[r²SCAN+rVV10] clean (110) surface of GaAs, surface Ga atom (bonded to 3 As, and to N of the adsorbate; 0.4 Å below the adsorbate-free surface's top heavy atom) beside intact adsorbed N2H4, coverage 0.74 per nm²: minimum Ga–As bond length = 2.44 Å, longest Ga–As bond length = 2.46 Å, length of the Ga-N bond to the adsorbed species = 2.10 Å